First-principles data

Task: estimate the SevenNet-l3i5 (machine-learned potential) result for Co1 Hf2 Ni3 Si4 (C222).
Answer: formation enthalpy -0.77 eV/atom

Q: What does PBEsol+D3(BJ) give for the Si_P defect (site 1 of 2) in O6 P2 Sn1 (R3) (Si doping level: 25%)?
A: The total spin moment per cell is 0.998 μ_B and the max. atomic spin moment ms is 0.082 μ_B.

Q: What does PBE+rVV10L give for a (111)-oriented slab of Al1 Zr3 (thickness of about 8 Å, with substitution of the outermost Al by Tl)?
A: The calculated Eg is 0.00 eV.

Task: estimate the EAM (force field) result for Fe2 Pd1 Pt1 (Pmmm).
Answer: lowest optical phonon frequency at Γ (imaginary shown as negative) 81.71 1/cm

Task: estimate the vdW-DF-cx result for K2NiF4-type Ba2ZrO4(001) (20.2 Å thin film).
Answer: E_vac − E_VBM 3.30 eV

Q: What does PBE give for Pd1 Pt1 Si2(010) (Pmc2_1) (6.1 Å thin film)?
A: The surface energy γ is 1.83 J/m².

Q: What does PBE give for cubic SnO2(001) (Pa-3) (10.2 Å thin film)?
A: The electron affinity χ is 6.96 eV.
In the lab, SnO2 (P42/mnm) shows an electron affinity of 4.8 eV.

Q: What does PBEsol give for Mg4 O5 Zn1(001) (Immm) (7.5 Å thin film)?
A: The E_vac − E_VBM is 4.59 eV.

Q: What does PBEsol give for Hf3 N5 Zr2 (C2/m) (remark: doubtful: it relaxed to a cell whose proportions differ from the given one's by over 8%)?
A: The near-Fermi-level density of states (DOS, window half-width ≈ 0.4 eV) is 0.302 states/eV per atom.

Task: estimate the PET-MAD-S 1.6+D3(BJ) (machine-learned potential) result for a free-standing 2D crystal of Bi3 Sb1 Te6 (Cm) (2-layer).
Answer: cleavage energy 0.33 J/m²

Task: estimate the LDA result for K2PbO3 (Cmcm).
Answer: electron effective mass 0.43 m₀

Q: What does PBEsol give for a (001)-oriented slab of Ce1 Te1 (thickness of about 12 Å, with substitution of the outermost Te by N)?
A: The average nearest-neighbor distance ⟨dNN⟩ is 2.518 Å, the geometric thickness (center to center of the outermost atoms) is 8.616 Å and the distance from a substituted site to the nearest host atom in the film is 2.036 Å.

Q: What does r²SCAN give for Ga1 In1 P2 (P3m1)?
A: The volume is 23.0 Å³/atom.

Task: estimate the PBE result for C16 Zr2Ni(101) (4.1 Å thin film).
Answer: near-Fermi-level density of states (DOS, window half-width ≈ 0.2 eV) 1.249 states/eV per atom

Task: estimate the PBE result for C4 Co1 Sc3(010) (Immm) (4.3 Å thin film).
Answer: work function 4.17 eV

Q: What does PBEsol give for N2 Ta1 W1(11-20) (P3m1) (6.1 Å thin film)?
A: The E_vac − E_VBM is 3.96 eV.

Q: What does PET-OMat-S (machine-learned potential) give for TaNbW2Te8 (Pm) (remark: doubtful: it relaxed to a cell whose proportions differ from the given one's by over 8%)?
A: The highest zone-center phonon frequency of the computed cell is 238.5 1/cm.

Q: What does LAK give for LiAg3 (Imm2)?
A: The near-Fermi-level density of states (DOS, window half-width ≈ 0.4 eV) is 0.284 states/eV per atom.

Task: estimate the rev-vdW-DF2 result for Si2 Ta1 Ti1 (R-3m) (remark: doubtful: it includes the strain energy of another functional's geometry).
Answer: formation enthalpy -0.27 eV/atom

Task: estimate the PBEsol result for Mg3 O8 Si1 Sn1 Zn1 (R3m).
Answer: electron effective mass 0.30 m₀

Q: What does PBE give for Mo1 N2 W1(100) (Pnnm) (4.9 Å thin film)?
A: The average nearest-neighbor distance ⟨dNN⟩ is 2.082 Å, the film thickness measured between the outermost atomic centers is 3.685 Å and the smallest interatomic separation is 2.079 Å.

Q: What does PBE give for corundum-type In2O3(0001) (R-3c) (4.9 Å thin film)?
A: The E_vac − E_VBM is 5.58 eV.
When In2O3 (Ia-3) is measured, the ionisation energy is 8.15 eV.

Q: What does PBE0 give for the neutral V_O defect (next to 1 Ti) in Ge1 Hf1 O8 Ti1 Zr1 (C2) (supercell size: 24 atoms)?
A: The calculated width of the largest electronic gap close to EF is 2.981 eV and the calculated ε(lowest unoccupied) − ε(highest occupied) is 2.358 eV.

Task: estimate the r²SCAN result for a neutral Te-on-In antisite in a sheet of GeIn2Te4 (28-atom cell, from the pure elements) (remark: doubtful: the cell's symmetry or starting geometry may have kept it from a lower structure).
Answer: E_f 1.32 eV

Q: What does r²SCAN give for Cl4 Th1(110) (I4_1/amd) (11.9 Å thin film)?
A: The surface energy γ is 0.29 J/m².

Task: estimate the PBE+D3 result for phenacite-type Ge3N4(0001) (7.8 Å thin film).
Answer: E_vac − E_VBM 5.95 eV

Q: What does PBE give for Ga1 Sb1 Se1 Te2 (Imm2) (remark: doubtful)?
A: The near-Fermi-level density of states (DOS, window half-width ≈ 0.4 eV) is 0.367 states/eV per atom.

Task: estimate the r2SCAN+D3(BJ) result for a free-standing 2D crystal of Ga4 S1 Se3 (Cm) (2-layer) (remark: doubtful).
Answer: electron affinity χ 3.62 eV

Task: estimate the PBE result for the Cd_Zn defect in hcp Zn (P6_3/mmc) (Cd doping level: 2.78%).
Answer: near-Fermi-level density of states (DOS, window half-width ≈ 0.4 eV) 0.204 states/eV per atom

Q: What does PBE give for the (110) surface of bcc Fe (Im-3m) (4.0 Å film)?
A: The surface energy γ is 2.41 J/m².
Experiment gives Fe (Im-3m) a mean surface energy of 1.95 J/m².

Q: What does HSE06@PBE give for 2H-GaSb(11-20) (8.6 Å thin film)?
A: The E_vac − E_VBM is 5.02 eV.
In experiments on GaSb (F-43m), the ionisation energy is 4.8 eV (photoemission threshold).

Q: What does PBEsol give for the In_Ge defect in Ge1 Pt2 Si1 (Pmc2_1) (1 out of 8)?
A: The near-Fermi-level density of states (DOS, window half-width ≈ 0.4 eV) is 0.241 states/eV per atom.